DFT results

## Au2Cu2SnSb (space group I4mm)
DFT-PBEsol results
average DOS within approximately ±0.2 eV of the Fermi level: 0.311 states/eV per atom
isotropic shear modulus μ (Hill approximation): 30.63 GPa
Hill Young's modulus EH: 84.05 GPa
elastic modulus C11: 148.3 GPa
elastic modulus C12: 69.23 GPa
elastic modulus C13: 99.25 GPa